Relaxed structures from a DFT study of Zr on Al's site near the interface of amorphous ZrO2 on amorphous Al2O3

They can include metastable forms and reference structures, such as a clean host or a free molecule. Learned potentials proposed many of the starting structures, and made any amorphous part.

A periodic cell (Al103O316Zr81, charge +1), relaxed in HSE06:
500
Lattice="11 11 0 -11 11 0 0 0 23.5601" pbc="T T T"
Al 3.261 7.142 0.103
Al 3.272 18.136 0.105
O 0.696 4.508 0.158
Zr 0.004 6.556 0.167
O 0.701 15.518 0.167
Zr 0.008 17.563 0.179
O -3.871 7.292 0.433
Zr 1.095 9.468 0.411
Zr -6.384 13.217 0.441
Zr 4.619 13.249 0.428
Zr 1.098 20.47 0.399
O -1.395 3.075 0.527
O 7.095 7.266 0.507
O -1.397 14.086 0.544
O 3.717 5.417 0.569
O -8.71 11.15 0.593
O 2.282 11.152 0.599
O 3.722 16.41 0.561
Zr -2.877 12.786 0.836
Zr 8.121 12.776 0.817
O -0.901 8.286 1.063
Zr -2.952 8.918 1.069
Zr 8.022 8.926 1.068
Zr -6.524 9.967 1.081
Zr 4.47 9.989 1.057
O -0.925 19.279 1.057
O 1.648 7.557 1.271
O 1.648 18.556 1.283
O -6.637 7.751 1.449
O 4.362 7.766 1.439
O -2.424 10.94 1.427
O 8.584 10.932 1.4
O -3.602 5.018 1.585
O -3.599 15.992 1.605
O 0.858 1.951 1.684
O 0.857 12.958 1.691
O -4.69 9.8 1.761
O 6.297 9.825 1.761
Zr -5.689 5.753 1.916
Zr 5.315 5.773 1.906
O -6.656 12.039 2.006
O 4.328 12.066 1.99
O -6.021 14.643 2.005
O 4.983 14.651 2.013
O -0.795 5.854 2.107
O -0.784 16.857 2.113
Zr -0.003 3.813 2.166
Zr 0.004 14.824 2.187
O 0.747 9.811 2.4
O 0.729 20.814 2.386
O -4.043 12.608 2.599
O 6.943 12.596 2.562
O -7.708 9.839 2.713
O 3.309 9.858 2.701
Zr -8.93 11.586 2.77
Zr 2.074 11.587 2.774
O 1.581 4.325 3.116
Zr -0.36 8.048 3.071
O -2.508 8.933 3.115
O 8.478 8.94 3.116
O 1.589 15.326 3.136
Zr -0.397 19.072 3.063
Zr 2.972 7.922 3.261
Zr 2.944 18.899 3.256
Zr -2.726 5.338 3.385
O 3.916 6.127 3.382
O -4.362 6.694 3.373
O 6.635 6.691 3.391
Zr -3.579 10.77 3.444
Zr -2.737 16.334 3.401
O 3.903 17.107 3.386
Zr 7.407 10.781 3.471
O -1.526 3.603 3.556
Zr 5.189 13.348 3.586
Zr -5.823 13.375 3.597
O -1.524 14.604 3.575
O 1.249 7.081 3.911
O 1.201 18.108 3.943
O -7.713 12.59 4.112
O 3.308 12.552 4.131
O -1.942 11.716 4.204
O 9.076 11.732 4.161
O -4.059 14.92 4.225
O 6.944 14.911 4.197
O -1.613 6.944 4.384
O -1.632 17.947 4.386
O -4.932 9.567 4.459
O 6.048 9.553 4.466
O -10.019 11.731 4.471
O 0.984 11.724 4.476
Zr 2.667 4.973 4.626
Zr 2.704 15.935 4.649
O -6.587 14.906 4.693
O 4.433 14.866 4.713
Zr -3.536 7.936 4.863
Zr 7.455 7.948 4.868
O -0.111 8.947 4.972
Zr -2.65 13.489 5.011
Zr 8.351 13.49 4.991
O -0.144 19.968 4.968
O -7.541 8.353 5.136
O 3.459 8.393 5.147
O -4.522 12.446 5.147
O 6.513 12.399 5.083
Zr -0.6 10.824 5.524
Zr 10.385 10.841 5.511
O -2.525 9.648 5.644
O 8.437 9.709 5.627
O 1.834 3.385 5.674
O -3.474 5.967 5.689
O 1.832 14.365 5.68
O -3.492 16.981 5.717
Zr -8.665 12.389 5.966
Zr 2.341 12.377 5.976
Zr -5.18 15.746 5.998
Zr 5.864 15.715 5.986
Zr -0.049 18.144 6.027
Zr -0.091 7.14 6.07
Zr -6.217 9.423 6.128
O 1.605 5.918 6.161
Zr 4.785 9.435 6.164
O 1.634 16.899 6.158
O -1.003 1.917 6.269
O -0.785 5.157 6.288
O -6.858 11.382 6.261
O 4.155 11.402 6.335
O -0.98 12.92 6.277
O -0.763 16.192 6.312
O 4.155 5.888 6.458
O 4.176 16.857 6.459
O -4.487 8.305 6.639
O -3.277 3.469 6.664
O 6.518 8.317 6.655
O -3.227 14.47 6.69
O -9.712 10.851 6.762
O 1.285 10.852 6.777
Zr 0.738 4.11 7.218
O -6.121 14.226 7.163
O 4.914 14.235 7.205
Zr 0.766 15.118 7.234
O 1.104 8.092 7.448
Zr -5.263 12.381 7.402
O 1.128 19.069 7.432
Zr -2.482 5.231 7.516
Zr 5.747 12.39 7.503
Zr -2.491 16.252 7.491
O -1.592 7.28 7.639
Zr -3.189 9.702 7.555
Zr 7.822 9.701 7.567
O 9.924 10.446 7.569
O -1.083 10.456 7.57
O -3.227 11.801 7.641
O -1.598 18.357 7.62
Zr 2.865 6.892 7.68
O 7.779 11.803 7.678
Zr 2.906 17.873 7.664
O 1.541 2.294 7.912
O -7.216 8.707 7.945
O -5.181 10.337 7.896
O 1.603 13.3 7.929
O -4.541 5.279 7.963
O 3.782 8.713 7.983
O 5.832 10.33 7.952
O -4.567 16.236 7.984
Zr -1.46 12.616 8.249
Zr -1.428 1.589 8.256
O -0.998 3.704 8.408
O -0.948 14.716 8.409
Zr 0.756 20.862 8.421
O 1.511 5.449 8.534
Zr 0.729 9.882 8.452
O 1.592 16.435 8.547
O -7.04 11.962 8.844
O 4.048 12.002 8.949
Zr -5.918 15.171 9.016
Zr 5.139 15.222 9.026
O -4.857 13.347 9.188
O 6.2 13.417 9.243
O 4.057 6.014 9.392
O 4.123 17.044 9.434
O 0.005 0.693 9.521
O -2.371 5.564 9.547
O -2.605 9.246 9.452
O 8.37 9.243 9.483
Zr -6.681 10.019 9.509
O -0.042 11.72 9.529
O -2.31 16.61 9.492
Zr 4.318 10.027 9.561
O 3.17 3.622 9.753
O -8.797 10.381 9.798
O 2.196 10.443 9.788
Zr -8.722 12.754 9.765
Zr 2.265 12.781 9.791
O 3.267 14.625 9.77
Zr -1.476 18.462 9.82
Zr -1.513 7.424 9.885
O 0.067 8.706 10.036
O 0.094 19.702 10.021
O -2.028 2.148 10.129
O -5.196 8.478 10.147
O -2.042 13.226 10.124
O 5.769 8.486 10.221
O 2.278 7.386 10.264
O 2.335 18.389 10.31
Zr 2.089 5.318 10.468
Zr 2.193 16.319 10.49
O 0.783 3.731 10.644
Zr -1.394 4.037 10.613
O -5.163 10.904 10.639
O 0.883 14.699 10.623
Zr -1.334 15.104 10.58
O 5.841 10.943 10.719
Zr 4.42 7.219 11.025
O -5.44 14.96 10.988
O -0.338 6.065 11.078
Zr -6.496 7.276 11.081
Zr -3.693 9.598 11.144
Zr -5.319 12.833 11.088
Zr 5.586 12.888 11.102
O 5.619 15.04 11.067
O -0.282 17.071 11.065
Zr 7.28 9.594 11.195
O -7.295 9.121 11.441
O 3.627 9.092 11.441
O -7.251 12.56 11.434
Zr -0.793 0.841 11.461
Zr -0.841 11.894 11.469
O 3.682 12.603 11.473
Zr 1.603 19.965 11.535
O -2.524 7.837 11.559
Zr 1.536 8.942 11.554
O -2.509 18.817 11.551
O 1.314 1.453 11.724
O 1.272 12.432 11.745
O 8.247 11.278 11.941
O -2.833 11.382 11.89
O 6.014 6.284 12.048
O -2.693 15.693 12.031
O -2.738 4.456 12.138
O 3.195 5.933 12.196
O -4.8 6.563 12.2
O 3.326 16.903 12.207
O -0.82 2.711 12.269
Al -4.457 4.831 12.272
O -0.071 10.133 12.278
O -0.817 13.8 12.268
Al -4.39 15.357 12.308
O -0.024 21.101 12.286
Al 0.878 3.176 12.365
Al 0.918 14.155 12.35
O -4.32 13.492 12.721
Al -0.061 17.254 12.83
Al -0.221 6.275 12.852
Al 2.723 12.2 12.924
Al -8.23 12.251 12.896
O 6.467 13.08 12.916
O 1.117 7.475 13.014
O 1.232 18.47 13
Al -3.408 7.342 13.09
O -3.981 9.094 13.117
Zr -3.486 17.968 13.082
O 0.684 4.787 13.216
O 6.875 8.994 13.15
O 0.851 15.781 13.154
O -8.866 10.483 13.358
O 2.078 10.489 13.423
O 2.209 2.897 13.536
Al 8.111 12.315 13.503
Al -2.961 12.451 13.455
O 2.203 13.839 13.581
O -1.881 6.314 13.669
Al 2.732 6.61 13.799
O 4.237 11.626 13.825
O -1.219 11.791 13.812
O -1.595 17.171 13.79
Al 2.81 17.59 13.805
O -6.766 11.704 13.884
O 9.82 11.735 13.851
O -4.372 4.631 14.035
Al -10.672 10.67 14.047
Al 0.281 10.693 14.042
O -4.126 15.904 14.047
Al -2.583 4.551 14.125
O -7.387 8.192 14.129
O 3.479 8.214 14.217
Al -2.343 15.561 14.331
O -2.363 2.813 14.441
Al -7.434 10.009 14.384
Al 5.618 12.517 14.392
Al 3.534 10.036 14.456
O -2.381 13.832 14.5
O 4.466 5.944 14.639
O -4.018 11.508 14.574
O 7.009 11.418 14.678
O 4.402 16.895 14.724
Al 1.54 4.058 14.844
Al 6.822 9.644 14.829
Al -4.104 9.717 14.757
Al 1.51 15.093 14.819
O -4.189 7.364 14.89
Al -5.554 12.301 14.981
O 0.842 1.177 15.08
Al -0.786 2.117 15.076
O 6.73 7.379 15.093
O 0.8 12.206 15.104
Al -0.806 13.113 15.075
Al -6.039 7.567 15.19
O 1.946 16.839 15.243
O 2.01 5.793 15.253
Al 4.832 7.6 15.27
Al 5.426 15.624 15.307
Al -5.441 15.771 15.274
O -5.782 9.582 15.369
O -0.208 9.672 15.403
O -5.652 14.016 15.447
O -0.264 14.923 15.405
O -0.191 20.637 15.388
O -0.165 3.822 15.483
O 5.147 9.504 15.468
O 5.217 13.822 15.548
O -2.781 9.239 15.82
O 8.217 9.212 15.842
O -8.019 10.691 15.931
O -2.564 5.209 15.96
O 3.037 10.829 15.971
Al -2.792 7.353 16.087
O -2.569 16.25 16.068
O 2.393 3.128 16.168
Al -8.832 12.278 16.227
Al 2.14 12.353 16.238
O 2.3 14.21 16.188
Al -2.821 18.413 16.242
O -1.025 7.102 16.371
Al -1.673 10.448 16.546
Al 9.32 10.446 16.539
O -1.388 12.249 16.508
O 9.609 12.234 16.493
O -1.054 18.135 16.485
Al -0.765 5.183 16.599
Al 0.048 8.475 16.687
Al -0.783 16.24 16.663
Al 0.064 19.495 16.702
O -5.812 11.929 16.769
O 4.266 7.343 16.924
O -6.574 7.548 16.865
Al 2.26 6.239 17.002
O 5.867 15.904 17.049
Al 2.19 17.237 16.983
Al -6.642 10.296 17.074
O -5.136 15.874 17.106
Al 4.322 10.341 17.195
Al -5.489 13.623 17.233
O 1.609 7.917 17.345
Al 5.481 13.435 17.327
O 1.634 18.924 17.335
Al -3.35 4.636 17.488
O 0.703 5.502 17.529
O 5.272 11.764 17.468
O 7.23 13.846 17.525
O -3.745 13.866 17.569
Al -3.345 15.679 17.593
O 0.688 16.501 17.567
O -3.614 7.231 17.683
O -0.66 9.722 17.822
O -2.985 11.019 17.837
O 8.011 10.975 17.821
Al -2.475 12.688 17.787
Al 8.487 12.655 17.752
O -3.682 18.174 17.775
O -0.639 20.744 17.812
O -8.506 12.492 17.933
O 2.453 12.559 17.941
Al 2.524 3.338 17.96
Al -5.319 7.768 18.035
Al 2.522 14.401 17.973
O 3.191 16.227 18.032
O -1.43 4.353 18.095
O 3.17 5.129 18.071
Al 5.565 7.637 18.067
O 5.521 9.365 18.209
O -5.371 9.542 18.165
O -1.432 15.383 18.155
O -7.944 10.069 18.393
O 2.95 10.077 18.4
O -6.585 14.127 18.561
O 4.373 14.209 18.562
Al 4.901 16.047 18.607
Al 4.86 4.971 18.666
Al 2.117 8.655 18.884
Al 6.88 10.241 18.916
Al 2.17 19.664 18.868
Al -3.982 10.219 18.997
O 1.142 3.522 19.117
Al 0.136 5.039 19.211
O -3.398 5.108 19.221
O 1.16 14.563 19.162
O -1.899 2.05 19.323
O -5.659 6.656 19.344
O -3.392 16.128 19.321
Al 0.136 16.051 19.265
O 5.252 6.568 19.398
Al -0.314 10.383 19.437
O -1.878 13.082 19.362
Al -0.316 21.385 19.434
Al -2.992 6.917 19.459
Al -8.335 11.488 19.465
Al 2.66 11.516 19.451
Al -3.003 17.973 19.527
O -1.259 6.802 19.656
O 7.638 8.856 19.737
O -1.273 17.868 19.712
Al -2.202 3.83 19.768
O -3.321 8.797 19.754
O 0.652 8.973 19.839
O -10.151 11.633 19.755
O 0.838 11.643 19.765
Al -2.197 14.853 19.834
O 0.693 19.991 19.815
O 1.127 6.224 20.162
O 3.02 7.932 20.188
O 1.122 17.249 20.18
O 3.041 18.924 20.181
O -4.314 11.444 20.29
O 6.668 11.426 20.288
Al 0.969 2.313 20.398
Al 0.988 13.319 20.416
O 5.302 15.477 20.414
O -8.271 13.003 20.458
O 2.74 13.014 20.465
O -5.699 15.416 20.461
Al -0.002 7.525 20.6
O -1.582 10.793 20.567
O 9.439 10.788 20.584
Al -7.061 14.212 20.637
Al 3.956 14.244 20.571
Al 0.022 18.572 20.616
O -0.754 4.206 20.735
Al -2.753 12.3 20.748
Al 8.234 12.278 20.718
O -7.276 10.63 20.781
O 3.713 10.642 20.762
O -0.749 15.244 20.778
Al 2.675 6.316 21.032
O 7.802 14.046 21.042
Al 2.681 17.319 21.033
O -3.189 14.049 21.09
Al -5.308 6.085 21.176
Al 5.676 6.073 21.203
O -3.73 6.908 21.187
O -3.785 17.97 21.207
O 2.952 4.527 21.373
Al 7.202 8.708 21.439
Al -7.054 8.872 21.411
Al 3.922 8.893 21.408
Al 5.233 11.295 21.45
O 2.959 15.536 21.361
Al -3.763 8.634 21.468
Al -5.745 11.264 21.466
O -5.965 13.214 21.629
O 5.037 13.251 21.593
O -5.344 9.351 21.675
O 5.618 9.377 21.719
O -6.696 6.956 21.948
Al -4.65 14.45 21.881
Al 6.36 14.457 21.86
O 4.286 6.952 21.957
O 0.435 2.407 22.111
O 0.43 13.412 22.122
O 0.018 8.031 22.301
Al -1.494 10.63 22.324
Al 9.497 10.634 22.338
O 0.064 19.075 22.321
O -2.545 12.019 22.507
O 8.438 12.023 22.487
Al -0.683 3.842 22.564
O -4.665 5.063 22.595
O -2.613 9.306 22.608
O 8.367 9.306 22.61
Al -0.676 14.852 22.593
O -4.65 16.063 22.607
O 1.919 6.349 22.678
O 1.928 17.353 22.68
O -1.613 5.479 22.95
O -1.615 16.499 22.971
Al 2.462 4.548 23.142
O -7.893 8.926 23.073
O 3.084 8.935 23.067
O 0.038 10.939 23.078
Al 2.465 15.549 23.129
O 0.035 21.951 23.09
O -5.934 11.32 23.24
O 5.042 11.362 23.225
Al 1.242 1.535 23.513
O 2.751 2.775 23.454
Al -3.29 5.713 23.503
Al 1.25 12.543 23.52
O -4.445 13.678 23.528
O 6.56 13.689 23.509
O 2.744 13.78 23.452
Al -3.288 16.713 23.537

A periodic cell (Al103O316Zr81, net moment 1 μB), relaxed in HSE06:
500
Lattice="11 11 0 -11 11 0 0 0 23.5601" pbc="T T T"
Al 3.271 7.135 0.095
Al 3.268 18.136 0.097
O 0.702 4.504 0.163
Zr 0.01 6.551 0.172
O 0.698 15.518 0.155
Zr 0.009 17.563 0.166
O -3.868 7.292 0.448
Zr 1.091 9.464 0.401
Zr -6.378 13.223 0.443
Zr 4.616 13.245 0.427
Zr 1.101 20.467 0.406
O -1.39 3.071 0.529
O 7.111 7.266 0.496
O -1.4 14.087 0.529
O 3.723 5.408 0.564
O -8.711 11.148 0.597
O 2.279 11.149 0.589
O 3.717 16.41 0.556
Zr -2.878 12.783 0.823
Zr 8.121 12.782 0.821
O -0.906 8.279 1.061
Zr -2.954 8.929 1.071
Zr 8.034 8.917 1.067
Zr -6.521 9.97 1.074
Zr 4.468 9.983 1.052
O -0.912 19.28 1.06
O 1.652 7.554 1.269
O 1.655 18.552 1.264
O -6.633 7.751 1.44
O 4.364 7.754 1.438
O -2.413 10.942 1.411
O 8.575 10.936 1.419
O -3.599 5.013 1.59
O -3.599 15.99 1.597
O 0.863 1.953 1.691
O 6.298 9.811 1.749
O 0.852 12.954 1.679
O -4.689 9.81 1.763
Zr -5.69 5.755 1.908
Zr 5.311 5.761 1.916
O -6.662 12.044 2.005
O 4.331 12.059 1.988
O -6.02 14.643 2.019
O 4.98 14.649 2.009
O -0.785 5.849 2.109
O -0.787 16.857 2.107
Zr 0.002 3.817 2.18
Zr 0.001 14.82 2.173
O 0.739 9.81 2.39
O 0.74 20.801 2.394
O -4.056 12.603 2.567
O 6.946 12.601 2.578
O -7.7 9.842 2.705
O 3.301 9.849 2.69
Zr -8.929 11.582 2.776
Zr 2.068 11.585 2.765
O 1.579 4.323 3.144
Zr -0.375 8.053 3.071
O -2.51 8.941 3.117
O 8.478 8.929 3.117
O 1.583 15.316 3.13
Zr -0.383 19.047 3.073
Zr 2.958 7.909 3.247
Zr 2.954 18.902 3.251
Zr -2.737 5.331 3.396
O 3.907 6.111 3.383
O -4.366 6.694 3.372
O 6.636 6.676 3.397
Zr 7.404 10.771 3.443
Zr -2.735 16.329 3.39
O 3.907 17.108 3.38
Zr -3.587 10.786 3.462
O -1.532 3.592 3.561
Zr -5.816 13.358 3.602
Zr 5.176 13.359 3.593
O -1.523 14.599 3.561
O 1.229 7.094 3.919
O 1.226 18.08 3.911
O -7.711 12.58 4.118
O 3.291 12.568 4.115
O -1.929 11.728 4.183
O 9.052 11.703 4.198
O -4.047 14.922 4.233
O 6.936 14.913 4.204
O -1.624 6.941 4.381
O -1.634 17.931 4.391
O -4.94 9.557 4.455
O 6.063 9.563 4.466
O -10.02 11.718 4.477
O 0.979 11.721 4.468
Zr 2.682 15.954 4.642
Zr 2.692 4.953 4.652
O -6.567 14.881 4.723
O 4.418 14.88 4.708
Zr -3.541 7.941 4.858
Zr 7.452 7.94 4.883
O -0.131 8.948 4.976
Zr -2.645 13.493 5.014
Zr 8.341 13.483 5.005
O -0.123 19.943 4.971
O -7.543 8.369 5.128
O 3.459 8.385 5.122
O -4.488 12.411 5.094
O 6.483 12.427 5.116
Zr -0.609 10.826 5.518
Zr 10.388 10.816 5.525
O -2.547 9.678 5.635
O 1.843 3.37 5.688
O -3.483 5.969 5.69
O 8.471 9.637 5.661
O 1.834 14.372 5.683
O -3.506 16.985 5.763
Zr -8.659 12.375 5.975
Zr 2.33 12.377 5.968
Zr -5.164 15.728 6.033
Zr 5.842 15.731 5.992
Zr -0.085 7.135 6.063
Zr -6.217 9.424 6.134
Zr -0.087 18.127 6.064
O 1.611 5.906 6.164
Zr 4.77 9.433 6.151
O 1.609 16.902 6.163
O -0.999 1.914 6.271
O -0.786 5.161 6.293
O -6.841 11.384 6.266
O 4.138 11.4 6.294
O -0.992 12.913 6.284
O -0.784 16.146 6.302
O 4.16 16.878 6.447
O 4.158 5.874 6.458
O -4.484 8.304 6.638
O -3.272 3.471 6.67
O 6.494 8.318 6.656
O -3.256 14.461 6.697
O -9.712 10.842 6.767
O 1.275 10.848 6.769
Zr 0.732 4.1 7.223
O -6.122 14.209 7.213
O 4.902 14.25 7.202
Zr 0.754 15.113 7.233
O 1.101 8.078 7.446
O 1.121 19.074 7.439
Zr -2.491 5.237 7.516
Zr -5.274 12.364 7.491
Zr 5.738 12.402 7.463
Zr -2.492 16.238 7.533
O -1.604 7.292 7.633
Zr -3.186 9.694 7.562
Zr 7.795 9.709 7.578
O -1.088 10.448 7.565
O 9.919 10.447 7.581
O -1.558 18.276 7.628
Zr 2.866 6.877 7.688
O -3.233 11.795 7.679
O 7.773 11.807 7.662
Zr 2.89 17.878 7.676
O 1.537 2.286 7.924
O -5.18 10.318 7.915
O 5.807 10.35 7.917
O 1.564 13.292 7.925
O -4.552 5.278 7.965
O -7.222 8.708 7.951
O 3.77 8.707 7.962
O -4.569 16.202 8.035
Zr -1.438 1.592 8.258
Zr -1.451 12.592 8.262
O -0.998 3.704 8.409
Zr 0.732 9.875 8.448
O -0.974 14.716 8.424
Zr 0.748 20.863 8.435
O 1.513 5.43 8.541
O 1.58 16.432 8.545
O -7.052 11.944 8.83
O 4.014 12.008 8.883
Zr 5.136 15.208 9.044
Zr -5.918 15.123 9.063
O 6.188 13.4 9.228
O -4.875 13.322 9.275
O 4.049 5.982 9.391
O 8.345 9.16 9.438
O 4.121 17.043 9.431
O -0.013 0.696 9.532
O -2.371 5.567 9.546
O -2.606 9.248 9.464
Zr -6.687 10.013 9.526
Zr 4.318 10.053 9.532
O -0.05 11.688 9.536
O -2.336 16.602 9.555
O 3.17 3.604 9.793
O -8.805 10.393 9.807
O 2.194 10.437 9.775
Zr -8.744 12.735 9.776
Zr 2.281 12.795 9.78
O 3.259 14.636 9.761
Zr -1.516 7.425 9.888
Zr -1.461 18.454 9.866
O 0.067 8.702 10.036
O 0.106 19.702 10.023
O -2.055 2.161 10.122
O 5.739 8.487 10.145
O -2.023 13.194 10.137
O 2.282 7.385 10.241
O -5.191 8.477 10.162
O 2.332 18.392 10.297
Zr 2.087 5.31 10.479
Zr 2.165 16.328 10.493
O 0.777 3.723 10.642
Zr -1.397 4.033 10.617
O -5.164 10.904 10.647
O 0.894 14.668 10.602
Zr -1.328 15.069 10.589
O 5.846 10.924 10.673
Zr 4.39 7.256 10.981
O -0.236 17.015 11.043
O -0.334 6.068 11.079
Zr -6.5 7.265 11.079
Zr 5.662 12.848 11.111
O -5.458 14.894 11.092
O 5.638 15.018 11.069
Zr 7.256 9.494 11.213
Zr -3.697 9.594 11.159
Zr -5.333 12.797 11.231
O -7.299 9.115 11.438
O 3.619 9.109 11.43
O -7.265 12.512 11.431
O 3.738 12.591 11.448
Zr 1.535 8.951 11.549
Zr 10.165 11.829 11.477
Zr -0.829 11.894 11.485
O -2.523 7.834 11.565
O -2.281 18.939 11.637
Zr 1.596 19.969 11.551
O 1.306 1.446 11.732
O 1.314 12.424 11.727
O -2.836 11.395 11.908
O 6.047 6.38 11.956
O 8.229 11.297 11.956
O -2.735 4.46 12.144
O -2.743 15.473 12.068
O 3.215 5.954 12.191
O -4.8 6.553 12.201
Al -4.472 15.676 12.232
O 3.329 16.898 12.195
O -0.826 2.706 12.267
Al -4.458 4.822 12.282
O -0.054 10.133 12.285
O -0.765 13.792 12.271
Al 0.961 14.149 12.34
O -0.027 21.108 12.29
Al 0.875 3.163 12.363
Al -0.063 17.24 12.813
Al -0.21 6.276 12.853
Al -8.247 12.226 12.906
Al 2.764 12.2 12.899
O 6.48 13.093 12.947
O 1.131 7.478 13.004
O 1.226 18.462 12.984
Al -3.41 7.337 13.096
O -3.976 9.091 13.133
O -4.58 13.147 13.066
O 0.896 15.781 13.136
Zr -3.513 18.218 13.111
O 0.691 4.783 13.205
O 6.866 9.182 13.263
O -8.874 10.458 13.355
O 2.093 10.509 13.428
O 2.22 2.897 13.524
Al -2.948 12.349 13.528
Al 8.11 12.31 13.532
O 2.24 13.829 13.572
O -1.872 6.314 13.676
O -1.609 17.148 13.7
Al 2.762 6.631 13.806
O 4.262 11.633 13.829
O -1.19 11.784 13.81
Al 2.802 17.576 13.794
O -6.779 11.668 13.881
O 9.819 11.732 13.874
O -4.363 4.629 14.049
O -4.217 15.946 13.988
Al -2.573 4.553 14.13
O -7.404 8.174 14.118
Al -10.671 10.669 14.051
Al 0.307 10.703 14.057
Al -2.446 15.563 14.134
O 3.487 8.256 14.227
Al -7.432 9.996 14.389
Al 5.62 12.548 14.414
O -2.38 13.837 14.447
O -2.342 2.821 14.452
Al 3.536 10.068 14.476
O 4.445 5.997 14.634
O -3.93 11.417 14.711
Al -5.424 12.45 14.693
O 4.403 16.88 14.705
Al 1.55 4.067 14.836
Al -4.11 9.652 14.811
O 7.018 11.496 14.782
Al 1.536 15.083 14.816
O -4.192 7.356 14.897
Al 6.809 9.733 14.945
O 0.861 1.184 15.064
Al -0.77 2.121 15.086
O 0.804 12.216 15.114
Al -0.8 13.139 15.064
O 2.009 5.806 15.248
O 6.679 7.434 15.154
Al -6.061 7.554 15.193
O 1.954 16.835 15.24
Al 4.821 7.642 15.299
Al 5.429 15.629 15.317
Al -5.463 15.815 15.269
O -5.802 9.508 15.382
O -0.202 9.668 15.397
O -5.687 14.069 15.437
O -0.207 14.887 15.409
O -0.189 20.645 15.399
O -0.154 3.832 15.484
O 5.125 9.553 15.539
O 5.211 13.835 15.572
O -2.762 9.182 15.852
O 8.227 9.222 15.874
O -8.043 10.663 15.925
O -2.56 5.217 15.971
O 3.036 10.859 15.986
O -2.584 16.248 15.997
Al -2.783 7.318 16.095
O 2.398 3.135 16.156
Al -8.797 12.278 16.204
Al 2.139 12.371 16.245
O 2.34 14.216 16.188
Al -2.833 18.401 16.238
O -1.01 7.088 16.381
Al -1.69 10.447 16.537
O 9.638 12.242 16.514
O -1.409 12.25 16.479
O -1.061 18.13 16.453
Al -0.747 5.187 16.606
Al 9.343 10.453 16.55
Al -0.794 16.218 16.598
Al 0.043 8.479 16.687
O -5.812 11.918 16.67
Al 0.058 19.483 16.7
O 4.232 7.365 16.943
O -6.588 7.47 16.872
Al 2.279 6.252 17.003
Al -6.62 10.331 17.028
Al 2.19 17.237 16.981
O 5.866 15.901 17.064
O -5.125 15.956 17.08
Al 4.325 10.353 17.211
Al -5.514 13.56 17.17
O 1.602 7.923 17.349
Al 5.487 13.444 17.346
O 1.63 18.923 17.335
Al -3.349 4.649 17.502
O 0.724 5.5 17.534
O 5.271 11.775 17.513
O -3.775 13.871 17.519
O 7.239 13.855 17.533
Al -3.348 15.676 17.538
O 0.671 16.504 17.537
O -3.619 7.202 17.689
Al -2.508 12.691 17.748
O -0.66 9.734 17.815
O -2.993 11.014 17.827
O 8.02 10.985 17.829
Al 8.497 12.664 17.757
O -3.675 18.197 17.784
O -0.633 20.734 17.822
Al 2.54 3.341 17.945
O -8.492 12.494 17.917
Al -5.33 7.753 18.026
O 2.444 12.57 17.952
Al 2.518 14.409 17.976
O 3.177 16.225 18.049
O -1.415 4.365 18.107
O 3.183 5.129 18.068
Al 5.564 7.635 18.066
O -5.374 9.528 18.134
O -1.449 15.376 18.109
O 5.526 9.365 18.232
O -7.923 10.073 18.382
O 2.948 10.085 18.407
O -6.563 14.125 18.521
Al 4.886 4.961 18.639
O 4.372 14.216 18.579
Al 4.891 16.053 18.613
Al 2.115 8.661 18.884
Al 6.893 10.241 18.924
Al 2.183 19.673 18.855
Al -3.997 10.214 18.977
O 1.159 3.517 19.116
Al 0.156 5.03 19.208
O -3.389 5.107 19.239
O 1.147 14.572 19.151
Al 0.116 16.065 19.232
O -1.896 2.061 19.331
O -1.91 13.079 19.327
O -3.399 16.123 19.283
O 5.249 6.564 19.395
O -5.659 6.654 19.354
Al -0.318 10.391 19.428
Al -8.321 11.488 19.444
Al -0.304 21.384 19.436
Al -2.997 6.92 19.467
Al 2.655 11.524 19.456
Al -2.995 17.967 19.511
O -1.268 6.825 19.674
O -3.339 8.798 19.748
O 7.667 8.864 19.745
O -10.138 11.632 19.746
O -1.262 17.848 19.69
Al -2.191 3.837 19.779
O 0.65 8.983 19.84
O 0.832 11.651 19.768
Al -2.21 14.847 19.798
O 0.706 19.99 19.816
O 1.127 6.228 20.163
O 3.018 7.936 20.189
O 1.123 17.242 20.165
O 3.045 18.924 20.173
O -4.326 11.437 20.276
O 6.68 11.428 20.299
Al 0.985 2.308 20.395
O -8.255 13.001 20.442
Al 0.982 13.333 20.406
O -5.693 15.409 20.448
O 5.313 15.475 20.426
O 2.733 13.022 20.471
Al 0.002 7.534 20.604
O -1.587 10.797 20.559
O 9.455 10.8 20.587
Al -7.052 14.214 20.627
Al 3.961 14.243 20.567
Al 0.027 18.566 20.601
O -0.738 4.21 20.741
Al -2.764 12.298 20.725
Al 8.242 12.284 20.726
O -7.276 10.629 20.779
O 3.716 10.647 20.767
O -0.764 15.236 20.752
Al 2.68 6.315 21.027
Al 2.679 17.317 21.019
O -3.19 14.049 21.073
O 7.816 14.053 21.061
Al -5.308 6.087 21.184
Al 5.679 6.07 21.185
O -3.733 6.914 21.197
O -3.779 17.965 21.191
O 2.956 4.524 21.369
Al 7.211 8.702 21.437
Al -7.056 8.873 21.407
Al 3.926 8.895 21.403
Al 5.24 11.294 21.449
O 2.964 15.537 21.354
Al -3.767 8.642 21.464
Al -5.749 11.267 21.462
O -5.963 13.214 21.624
O 5.041 13.249 21.593
O -5.347 9.354 21.686
O 5.625 9.372 21.712
O -6.699 6.958 21.947
Al -4.648 14.45 21.868
Al 6.361 14.463 21.861
O 4.29 6.948 21.952
O 0.445 2.402 22.11
O 0.426 13.418 22.113
O 0.038 8.037 22.309
Al -1.501 10.637 22.316
Al 9.503 10.633 22.336
O 0.05 19.066 22.307
O -2.561 12.02 22.49
O 8.444 12.02 22.496
Al -0.675 3.839 22.567
O -4.664 5.066 22.607
O -2.612 9.305 22.604
O 8.372 9.307 22.611
Al -0.685 14.854 22.572
O -4.648 16.064 22.593
O 1.925 6.343 22.676
O 1.926 17.353 22.666
O -1.609 5.479 22.954
O -1.616 16.498 22.959
Al 2.466 4.544 23.136
O -7.896 8.929 23.067
O 3.091 8.93 23.066
O 0.035 10.941 23.069
Al 2.464 15.549 23.12
O 0.034 21.948 23.099
O -5.933 11.329 23.238
O 5.045 11.357 23.224
O 2.743 13.78 23.448
Al 1.247 1.536 23.519
O 2.756 2.772 23.454
Al -3.285 5.716 23.51
Al 1.245 12.541 23.508
O -4.445 13.688 23.521
O 6.558 13.686 23.512
Al -3.288 16.708 23.527
